Simulation summary

* free-standing rutile (P42/mnm) TiO$_2$(100) slab with 6 cation layers, 2×2 cell, with 1 × (3 O replaced by 2 N) on each face per 54 Å² cell: PBEsol on r2SCAN+rVV10 geometries (remark: not checked against measurements; these methods wrongly put other TiO2 phases below rutile) energy with respect to rutile-structured (P42/mnm) bulk and isolated gas-phase NH$_3$ and H$_2$O at 0 K 596.0 meV per cation